Computed values

With ωB97M-V//r2SCAN+rVV10, we obtain for the reaction InCH3(g) → InCH3* (adsorption of a growth species) on clean GaAs(111)A-2×2 (1.66 nm² cell) (remark: not checked against measurements) an adsorption energy (negative if bound) of -0.84 eV.
With ωB97M-V/SMD//B3LYP-D4, we obtain for H3PO4-mediated aqueous cleavage of the Si-O bond of SiF-O at one corner of the Si6O9 triangular-prism cluster, on its lateral edge, with H at the remaining corners (SiO2 model) (3 further explicit waters, etchant at 1 mol/L, associative path) (remark: this method missed its lab check; the vibrations don't confirm a saddle) a gas-phase electronic part of the Gibbs energy barrier at 25 °C of -87.0 kJ/mol, a continuum solvation part of the Gibbs energy barrier at 25 °C of 84.1 kJ/mol, a zero-point part of the Gibbs energy barrier at 25 °C of 7.0 kJ/mol, a thermal enthalpy part of the Gibbs energy barrier at 25 °C of -2.6 kJ/mol and an entropic (-TΔS) part of the Gibbs energy barrier at 25 °C of 65.4 kJ/mol.
With rev-vdW-DF2, we obtain for CH3OH on Mo(321) with 10.8 preadsorbed F atoms per nm² (1.11 nm² cell) (remark: this method missed its lab check on clean surfaces) an adsorption energy (negative if bound) of -0.64 eV and a change in adsorption energy from the clean surface (positive if weaker) of 0.40 eV.
Calculations on an In atom (bonded to 6 O; to 5 O without the defect; 2.53 Å from the defect) at interstitial H (charge +1; as a hydroxyl; nearest metals In at 2.5 Å, In at 2.5 Å, In at 2.8 Å, In at 3.0 Å and In at 3.1 Å) in In-Ga-O in the amorphous phase (In:Ga at. ratio 2:1) with r2SCAN (remark: such values missed their lab check, which had only other elements; a learned potential made the glass) yield a quadrupole coupling C_Q of ¹¹⁵In of 285 MHz and a field-gradient asymmetry η of 0.41.
Calculations on the reaction C2H5* → H* + C2H4(g) (β-hydride elimination; the group's β H atom goes to a surface Al atom that is two bonds from its site) at two neighbouring top atoms (Al-C2H5 and Al-H) on H-terminated AlN(0001) apart from the reaction site (H on three top atoms in four, 1.00 nm² cell) with RPBE//r2SCAN+rVV10 (remark: not checked against measurements) yield an activation barrier of 0.92 eV, a reverse barrier (from the adsorbed products) of 0.01 eV and an overall barrier (largest rise from any state to a later one, desorption included) of 1.22 eV.
With r2SCAN, we obtain for vacancy-mediated migration of Pt in MoP (molybdenum phosphide) (space group P-6m2) (on P's site, paired with a vacancy of P) (remark: this method missed its lab check) an activation energy of diffusion at a fixed vacancy concentration of 1.55 eV.
With HSE06 on r2SCAN geometries, we obtain for a Ga atom (neighbours O at 1.85, 1.85 and 1.87 Å; H at 1.54 Å; nearest metal Ga at 3.04 Å; 1.54 Å from the defect) at an O vacancy holding one H (charge -1; as H on metal; the missing O was bonded to 1 In and 2 Ga; nearest metals Ga at 1.6 Å, Ga at 2.0 Å, In at 2.2 Å, Ga at 3.3 Å and Ga at 3.3 Å) in In-Ga-O in the amorphous phase (In:Ga at. ratio 1:5) (remark: such values missed their lab check; a learned potential made the glass; metals trap two of the electrons, and in HSE06 such forms are almost never as stable as charge +1) a quadrupole coupling C_Q of ⁷¹Ga of -22.2 MHz and a field-gradient asymmetry η of 0.41.
Calculations on the band of the antisymmetric Al-O stretch of O bonded to two Al and Hf (mixed with the skeletal bend at Al bonded to six O; antisymmetric Al-O stretch of OH bonded to two Al; one mode per cell) at the reacting site after the step O-H* + Hf(OMe)4 → O-Hf(OMe)3* + MeOH on hydroxylated α-Al2O3(0001), with 15.3 bridging OH per nm² (1.4 nm² cell) with rev-vdW-DF2 (remark: the product may have lower forms) yield a mean length of the stretching bonds of 1.844 Å.